Calculated properties

Q: What does transition-state theory on PBEsol give for Cu/Cu(111), single adatom at an A-type step with alternating Cu and W edge atoms (remark: the same calculation in r2SCAN+rVV10 missed its lab check on barriers; the added element's arrangement is assumed)?
A: The step-down hop rate per path at 25 °C is 4.8e+07 s⁻¹, the step-down hop rate per path at 100 °C is 4.2e+08 s⁻¹, the step-down hop rate per path at 250 °C is 5e+09 s⁻¹ and the step-down hop rate per path at 400 °C is 2e+10 s⁻¹.

Task: estimate the transition-state theory on RPBE with PBEsol's prefactor result for an isolated Ir adatom at the B-type step (triangular microfacet) on Rh(111) (remark: the same calculation in r2SCAN+rVV10 missed its lab check on barriers; the adatom is metastable, as it's lower once it enters or rearranges the surface).
Answer: step-down hop rate per path at 25 °C 34000 s⁻¹, step-down hop rate per path at 100 °C 1.2e+06 s⁻¹, step-down hop rate per path at 250 °C 6.8e+07 s⁻¹ and step-down hop rate per path at 400 °C 6.4e+08 s⁻¹

Task: estimate the transition-state theory on PBEsol with r²SCAN+rVV10's prefactor result for a single Mo adatom at a B step (with a triangular microfacet) of Ir(111) (remark: the same calculation in r2SCAN+rVV10 missed its lab check on barriers).
Answer: step-down hop rate per path at 25 °C 1400 s⁻¹, step-down hop rate per path at 100 °C 110000 s⁻¹, step-down hop rate per path at 250 °C 1.6e+07 s⁻¹ and step-down hop rate per path at 400 °C 2.5e+08 s⁻¹

Q: What does transition-state theory on PBEsol with r²SCAN+rVV10's prefactor give for a single Ag adatom at a close-packed step of Mo(110) (remark: the same calculation in r2SCAN+rVV10 missed its lab check on barriers)?
A: The step-down hop rate per path at 25 °C is 15000 s⁻¹, the step-down hop rate per path at 100 °C is 540000 s⁻¹, the step-down hop rate per path at 250 °C is 3.2e+07 s⁻¹ and the step-down hop rate per path at 400 °C is 3e+08 s⁻¹.

Q: What does transition-state theory on RPBE with PBEsol's prefactor give for a single Al adatom at an A step (with a square microfacet) of Ru(0001) (remark: the same calculation in r2SCAN+rVV10 missed its lab check on barriers)?
A: The step-down hop rate per path at 25 °C is 4.3e+07 s⁻¹, the step-down hop rate per path at 100 °C is 4.3e+08 s⁻¹, the step-down hop rate per path at 250 °C is 5.8e+09 s⁻¹ and the step-down hop rate per path at 400 °C is 2.5e+10 s⁻¹.

Task: estimate the transition-state theory on r²SCAN+rVV10 with RPBE's prefactor result for an isolated Cu adatom at the B-type step (triangular microfacet) on Co(0001) (remark: this method missed its lab check on barriers).
Answer: step-down hop rate per path at 25 °C 3200 s⁻¹, step-down hop rate per path at 100 °C 180000 s⁻¹, step-down hop rate per path at 250 °C 1.8e+07 s⁻¹ and step-down hop rate per path at 400 °C 2.2e+08 s⁻¹

Q: What does transition-state theory on RPBE with r²SCAN+rVV10's prefactor give for a single Ag adatom at a close-packed step of Ag(100) (remark: the same calculation in r2SCAN+rVV10 missed its lab check on barriers)?
A: The step-down hop rate per path at 25 °C is 100000 s⁻¹, the step-down hop rate per path at 100 °C is 3.1e+06 s⁻¹, the step-down hop rate per path at 250 °C is 1.5e+08 s⁻¹ and the step-down hop rate per path at 400 °C is 1.3e+09 s⁻¹.